{"formula": "MgSnZn2O4", "sg": "C2/m", "case": "at 12 GPa", "xc": "HSE06@PBE", "theoretical minimum direct band gap [eV]": 1.494}